formula; symmetry; system; functional; remark; result
KNa4CuSb2; R-3m; Ge_Sb defect, on 1 of 8 sublattice sites; DFT-PBEsol; doubtful; "total spin magnetic moment of the cell 0.259 μ_B; maximum spin magnetic moment on a single atom 0.047 μ_B"
LiCNS; P6_3mc; O_N defect, doped with 12.5% oxygen; DFT-PBEsol; -; "total spin magnetic moment of the cell 1 μ_B; maximum spin magnetic moment on a single atom 0.161 μ_B"
TiNbCo4; F-43m; Zr_Nb defect, on 1 of 4 sublattice sites; DFT-PBE; doubtful; total spin magnetic moment of the cell 5.963 μ_B
Ga2Al2SbPAs2; Fmm2; neutral V_P defect, cell size N_atoms = 32; DFT-r2SCAN; -; "total spin magnetic moment of the cell 0.926 μ_B; maximum spin magnetic moment on a single atom 0.054 μ_B"
Ge9Si; Cm; neutral V_Ge defect (site 5 of 9), cell size N_atoms = 30; DFT-r2SCAN; doubtful; "total spin magnetic moment of the cell 0.222 μ_B; maximum spin magnetic moment on a single atom 0.023 μ_B"
ZrSiC2; P3m1; N_C defect (site 2 of 6), on 1 of 24 sublattice sites; DFT-HSE06; doubtful; total spin magnetic moment of the cell 1 μ_B
rutile-type SiO2; -; neutral V_Si defect, cell size N_atoms = 24; DFT (LDA); doubtful: the moment doesn't fit the electron count, so bands are partly filled on this k-mesh; "total spin magnetic moment of the cell 2.956 μ_B; maximum spin magnetic moment on a single atom 0.423 μ_B"
La2Y3LuO9; Cm; neutral V_Y defect (site 2 of 3), cell size N_atoms = 30; DFT-PBE; -; "total spin magnetic moment of the cell 3.001 μ_B; maximum spin magnetic moment on a single atom 0.506 μ_B"
beta-GaN; -; neutral N_i defect, cell size N_atoms = 32; DFT (LDA); -; "total spin magnetic moment of the cell 1 μ_B; maximum spin magnetic moment on a single atom 0.153 μ_B"
LiHS; Pmc2_1; neutral V_H defect (site 1 of 2), cell size N_atoms = 24; DFT-PBEsol; -; "total spin magnetic moment of the cell 0.996 μ_B; maximum spin magnetic moment on a single atom 0.349 μ_B"
Hf2S3Se; P3m1; P_S defect (site 3 of 3), on 1 of 12 sublattice sites; r²SCAN+D3(BJ); doubtful; "total spin magnetic moment of the cell 0.222 μ_B; maximum spin magnetic moment on a single atom 0.047 μ_B"
CdBeSeTe; P3m1; Sb_Te defect, on 1 of 9 sublattice sites; DFT (LDA); doubtful; "total spin magnetic moment of the cell 0.466 μ_B; maximum spin magnetic moment on a single atom 0.064 μ_B"